Q: What does HSE06-D3//r2SCAN+rVV10 give for Si0.5Ge0.5(100)-(2×1) with Cl-capped dimers (one Cl per dimer atom) and adsorbed Si2Cl6 (0.82 intact molecules per nm²) (remark: not checked against measurements; one random arrangement of the alloy)?
A: The adsorption energy E_ads (negative = exothermic) is -0.52 eV.

Task: estimate the vdW-DF2 result for MeSH adsorbed on Ir(111), with a quarter layer of O in fcc hollows (2×2) (0.98 intact molecules per nm²) (remark: not checked against measurements).
Answer: adsorption energy E_ads (negative = exothermic) -1.11 eV

Task: estimate the r2SCAN+rVV10 result for atomic O adsorbed on bare α-quartz SiO2(0001), closed by siloxane bridges (0.70 adsorbates per nm²) (remark: not checked against measurements).
Answer: adsorption energy E_ads (negative = exothermic) -0.11 eV and ΔE_ads relative to ½ O2(g) 2.72 eV

Q: What does optB88-vdW give for C2H4 on bare C54-phase TiSi2(001) (0.64 intact molecules per nm²) (remark: not checked against measurements; the thin slab distorts; the surface is metastable, as it has a lower form)?
A: The adsorption energy E_ads (negative = exothermic) is -1.46 eV.

Q: What does rev-vdW-DF2//r2SCAN+rVV10 give for Cl* on β-Si3N4(0001) covered with 6.0 OH and 6.0 NH per nm² (0.67 adsorbates per nm²) (remark: not checked against measurements; a self-trapped state could be lower; the gap nearly closes, so it's sensitive to the cell and method; the surface is metastable, as it has a lower form)?
A: The adsorption energy E_ads (negative = exothermic) is -1.26 eV and the ΔE_ads relative to ½ Cl2(g) is 0.16 eV.

Task: estimate the rev-vdW-DF2 result for WCl6 on clean RuAl(110) (1.00 intact molecules per nm²) (remark: the same calculation in r2SCAN+rVV10 missed its lab check; at best metastable, as a reacted form is lower in r2SCAN+rVV10).
Answer: adsorption energy E_ads (negative = exothermic) -2.72 eV

Q: What does RPBE give for CN adsorbed on bare Cu(111) (coverage 1.14 per nm², intact) (remark: the same calculation in r2SCAN+rVV10 missed its lab check)?
A: The adsorption energy E_ads (negative = exothermic) is -3.32 eV.

Task: estimate the RPBE-D3//r2SCAN+rVV10 result for atomic N adsorbed on hydroxylated hexagonal La2O3(0001), with 10.0 OH per nm² (0.83 adsorbates per nm²) (remark: not checked against measurements; one of several forms of this termination; the surface is metastable, as it has a lower form; a bond of the surface opens).
Answer: adsorption energy E_ads (negative = exothermic) -2.10 eV and ΔE_ads relative to ½ N2(g) 2.96 eV

Q: What does RPBE-D3//r2SCAN+rVV10 give for H2O adsorbed on bare monoclinic ZrO2(001) (coverage 0.93 per nm², intact) (remark: the surface is metastable, as it has a lower form; at best metastable, as a reacted form is lower in r2SCAN+rVV10)?
A: The adsorption energy E_ads (negative = exothermic) is -1.06 eV.

Task: estimate the r2SCAN+rVV10 result for tBuCOOH adsorbed on bare Ru(0001) (0.99 intact molecules per nm²) (remark: this method missed its lab check).
Answer: adsorption energy E_ads (negative = exothermic) -1.27 eV

Q: What does r2SCAN+rVV10//rev-vdW-DF2 give for HCOOH adsorbed on Mo(110) precovered with 8.9 Cl per nm² (1.12 nm² cell) (remark: the same calculation in rev-vdW-DF2 missed its lab check on clean surfaces)?
A: The E_ads (negative if bound) is -0.29 eV.

Task: estimate the rev-vdW-DF2 result for SiH4 adsorbate on the silicon-terminated (112) face of tetragonal-phase WSi2 (remark: this method missed its lab check).
Answer: E_ads (negative if bound) -0.23 eV